Computed values

r²SCAN+D3(BJ) gives C6H14O5 (C2) (at 3 GPa) (remark: doubtful) a directionally averaged hole effective mass (harmonic mean) of 1.965 m0. PBEsol gives CoNi5O8 (F-43m) (+2% biaxial strain in the (111) plane) (remark: doubtful) a cell volume per atom of 9.4 Å3/atom. AM05 predicts that Co2AgCuAl6 (P3m1) (at 3 GPa) has a DOS near E_F (about ±0.2 eV) of 0.364 states/eV per atom. r²SCAN+D3(BJ) gives C18H15ClF3NO (P1) an electron effective mass of 1.96 m0.